DFT results

We ran r²SCAN+rVV10 with HSE06 band edges on a film of ZrSi₂(010) on hexagonal MoTe₂(0001) (remark: this method failed a lab check: a barrier's change between two metals on one substrate) and found that its electron barrier is 0.27 eV and its hole barrier is 0.94 eV.
We ran r²SCAN with hybrid band edges on the a-Ca₀.₇Zr₀.₃O₁.₃/4H-SiC interface (remark: a learned potential made the glass; this method failed a lab check: barrier for electrons) and found that its electron barrier is -0.135 eV.
We ran r²SCAN with HSE06 band edges on Tl on ZnO(10-10) (remark: this method failed its lab check) and found that its electron barrier is 0.08 eV and its hole barrier is 2.42 eV.
We ran r²SCAN+rVV10 with HSE06 band edges on Ir(001) in contact with brookite-structured TiO₂(110) and found that its electron barrier is 0.65 eV.